DFT results

rev-vdW-DF2//r²SCAN+rVV10 predicts that TaCl5 on α-cristobalite SiO2(101) with 4.9 Si-CH3/nm² (molecular adsorption, coverage 0.61 nm⁻²) (remark: not checked against measurements) has a binding energy to the surface (negative if bound) of -0.29 eV.